Calculated properties

- orthorhombic copper germanium selenide: HSE06 hybrid DFT (remark: doubtful: the average over energy may be far from the value at the Fermi level itself, and can even change the other way) DOS near EF (about ±0.4 eV) 0.048 states/eV per atom
- (10-10) hafnium mononitride surface (P63/mmc), 8.1 Å thin film: HSE06 hybrid DFT (remark: doubtful) DOS near EF (about ±0.2 eV) 0.256 states/eV per atom
- OSc3Sn (C2/m), Sn-site Mn, site fraction 1/6: PBEsol+DMFT maximum dynamically screened moment of a d shell in the paramagnetic state 2.241 μB, max. d-shell μ_inst 2.965 μB
- (010) Co4IrRu surface (Amm2), 3.9 Å thin film: DFT (PBEsol) average nearest-neighbor distance 2.370 Å, film thickness (nucleus to nucleus) 2.593 Å, shortest interatomic distance d_min 2.276 Å
- (010) Ba6N2P surface (C2/m), 4.1 Å thin film: r2SCAN meta-GGA average nearest-neighbor distance 2.539 Å, film thickness (nucleus to nucleus) 2.949 Å, shortest interatomic distance d_min 2.471 Å
- (110) FeRu2Ta surface (Fm-3m), 8.6 Å thin film: PBEsol+DMFT maximum dynamically screened moment of a d shell in the paramagnetic state 2.738 μB, max. d-shell μ_inst 2.920 μB
- (010) FeGa3Mg2 surface (Cmcm), 8.5 Å thin film: HSE06 hybrid DFT magnetization M 0.46 μB per atom
- BaCa2Au2 (Cmc21), neutral Au vacancy (7-fold site), 30-atom cell: WC DOS near EF (about ±0.4 eV) 0.681 states/eV per atom
- Se3Sn4Te5Zn4 (Cmm2): vdW-DF3-opt2 (remark: doubtful: it includes the strain energy of another functional's geometry) energy of mixing ΔE_mix (reference states: SnZnSe2 and SnZnTe2, both in space group Pmn21) 11.74 meV per atom
- C4NbTaTi2 (Pmmm), neutral missing C atom (next to 2 Ta and 4 Ti), 32-atom cell, μi = μi(pure element): DFT (PBEsol) defect formation enthalpy ΔHf 0.67 eV
- Se (Pm-3m), (111) surface, 6.4 Å film: PET-OMat-S (machine-learned potential) specific surface energy 0.57 J/m²; vs experiment: Se (P3121): mean surface energy 0.291 J/m² (sessile drop)
- In5Ga3Te4Se4 (Cm), sheet, 2 layers: DFT-LDA (remark: doubtful) E_vac − E_VBM 5.16 eV
- silver tetrabromomercurate (I-4): r2SCAN meta-GGA B0 14 GPa
- (111) Mg2OSc6 surface (Fm-3m), 20.8 Å thin film: HSE06 hybrid DFT DOS near EF (about ±0.2 eV) 0.650 states/eV per atom
- cubic AuBiCa: vdW-DF-cx DOS near EF (about ±0.2 eV) 0.133 states/eV per atom
- (100) Cu2GeInLa surface (P4/nmm), 6.4 Å thin film: r2SCAN meta-GGA specific surface energy 1.25 J/m²